transition state of the gas-phase reaction RuO4 + SiCl(OSiH3)3 → RuO3(OSi(OSiH3)3)Cl, singlet path; second reactant: a molecular model of a chloride; surface modeled: silica
functional: ωB97X-D3(BJ)
Si···Cl separation in the bond undergoing cleavage: 2.38 angstrom
Si-Cl Mayer bond order (breaking bond): 0.59
d(Ru–Cl) of the forming bond: 2.75 angstrom
Mayer bond order of the forming Ru-Cl bond: 0.44
d(Si–O) of the forming bond: 1.87 angstrom
Mayer bond order of the forming Si-O bond: 0.62

a-InZnO (In:Zn = 1:3), O atom (bonded to 3 In and 1 Zn; 3.31 Å from the defect) at interstitial H (charge -1; as H on metal; nearest metals Zn at 1.8 Å, Zn at 1.9 Å, In at 2.1 Å, Zn at 2.9 Å and Zn at 3.0 Å)
functional: r2SCAN
remark: such values missed their lab check; a learned potential made the glass; usually not the lowest form at this charge; the sign means little, as η is near 1
C_Q (e²qQ/h) of ¹⁷O: 1.48 MHz
asymmetry parameter of the nuclear quadrupole interaction: 0.98